Calculated properties

When Zn5Zr in P2/m is calculated with rVV10, the near-Fermi-level density of states (DOS, window half-width ≈ 0.4 eV) is 0.393 states/eV per atom.

We ran PBEsol on ordered Sr0.5Ca0.5NbB4 in Immm and found that its near-Fermi-level density of states (DOS, window half-width ≈ 0.4 eV) is 0.279 states/eV per atom, its isotropic shear modulus μ (Hill approximation) is 179.4 GPa, its polycrystalline Young's modulus (Hill) is 408.0 GPa, its νH is 0.137, its vL (polycrystal) is 9.051 km s⁻¹ and its vt (polycrystal) is 5.869 km s⁻¹.

When AuLiY in Cm is calculated with OFR2, the near-Fermi-level density of states (DOS, window half-width ≈ 0.4 eV) is 0.720 states/eV per atom.

We ran optB86b-vdW on V2Cu3Pd3 in C222 (remark: not the ground state) and found that its near-Fermi-level density of states (DOS, window half-width ≈ 0.4 eV) is 0.963 states/eV per atom, its electron spin polarization in an energy window around EF is 38.61 % and its highest spin magnetic moment among all atomic sites is 0.897 μB.

We ran LDA on V2CrFe in C2 and found that its near-Fermi-level density of states (DOS, window half-width ≈ 0.4 eV) is 1.070 states/eV per atom.

When RuIrNi2Si8 in P4/mmm is calculated with mBEEF, the near-Fermi-level density of states (DOS, window half-width ≈ 0.4 eV) is 0.275 states/eV per atom.

We ran r2SCAN on Ag2LuO4Y3 in Amm2 and found that its near-Fermi-level density of states (DOS, window half-width ≈ 0.4 eV) is 0.177 states/eV per atom, its highest Γ-point phonon frequency of the simulation cell is 603.9 cm-1 and its mixing enthalpy with respect to I4/mmm Y2AgO2 and I4/mmm Lu2AgO2 is 2.098 meV/atom.

When Ru3Zn2Ge in P2/m is calculated with r²SCAN+SOC, the near-Fermi-level density of states (DOS, window half-width ≈ 0.4 eV) is 0.982 states/eV per atom.

When S6Sn3Te2W in P3m1 (at the lattice parameters of WMo3S6Te2) is calculated with HSE06 (remark: doubtful), the near-Fermi-level density of states (DOS, window half-width ≈ 0.4 eV) is 0.210 states/eV per atom.

When Mg2NbPd3 in P4/mmm is calculated with r2SCAN, the near-Fermi-level density of states (DOS, window half-width ≈ 0.4 eV) is 0.425 states/eV per atom.

When La4O4PbSn3 in I4mm is calculated with r2SCAN (remark: doubtful), the near-Fermi-level density of states (DOS, window half-width ≈ 0.4 eV) is 0.292 states/eV per atom.

We ran rev-vdW-DF2 on PtRh2YZr2 in I4/mmm and found that its near-Fermi-level density of states (DOS, window half-width ≈ 0.4 eV) is 0.782 states/eV per atom.

We ran PBEsol on TaV7W2Cr2 in I4mm and found that its near-Fermi-level density of states (DOS, window half-width ≈ 0.4 eV) is 1.179 states/eV per atom, its highest Γ-point phonon frequency of the simulation cell is 295.9 cm-1 and its mixing enthalpy with respect to P4/mmm Ta4WCr and P4/mmm V4WCr is 13.96 meV/atom.

We ran BEEF-vdW on As6Cu2Ge3Pb in P1 and found that its near-Fermi-level density of states (DOS, window half-width ≈ 0.4 eV) is 0.150 states/eV per atom.

We ran PBEsol on Mg2CdSc6Hg3 in Cmmm and found that its near-Fermi-level density of states (DOS, window half-width ≈ 0.4 eV) is 1.002 states/eV per atom.

We ran LDA+SOC on MoReS8Sn2 in P3m1 and found that its near-Fermi-level density of states (DOS, window half-width ≈ 0.4 eV) is 0.232 states/eV per atom.

When Hf2InTi2 in Immm is calculated with LDA, the near-Fermi-level density of states (DOS, window half-width ≈ 0.4 eV) is 1.173 states/eV per atom.

When Ge2SnTe4 in C2/m is calculated with HSE06, the near-Fermi-level density of states (DOS, window half-width ≈ 0.4 eV) is 0.320 states/eV per atom.

When LaSc2In3 in P4/mmm is calculated with r2SCAN, the near-Fermi-level density of states (DOS, window half-width ≈ 0.4 eV) is 0.704 states/eV per atom.

When LaPd3Au2 in P6/mmm is calculated with OFR2, the near-Fermi-level density of states (DOS, window half-width ≈ 0.4 eV) is 0.440 states/eV per atom.

When MgY2InO in P4/mmm is calculated with r2SCAN, the near-Fermi-level density of states (DOS, window half-width ≈ 0.4 eV) is 0.481 states/eV per atom and the highest Γ-point phonon frequency of the simulation cell is 369.1 cm-1.

When AsIn4N3 in Pm-3m is calculated with r2SCAN, the near-Fermi-level density of states (DOS, window half-width ≈ 0.4 eV) is 0.298 states/eV per atom and the highest Γ-point phonon frequency of the simulation cell is 335.8 cm-1.

We ran optB86b-vdW on S7Sn3TeV in P3m1 (at the lattice parameters of Sn3ZrS7Te) and found that its near-Fermi-level density of states (DOS, window half-width ≈ 0.4 eV) is 0.282 states/eV per atom, its electron spin polarization in an energy window around EF is 60.04 % and its highest spin magnetic moment among all atomic sites is 1.421 μB.

When AgGaY in P-6m2 is calculated with optB86b-vdW, the near-Fermi-level density of states (DOS, window half-width ≈ 0.4 eV) is 0.529 states/eV per atom.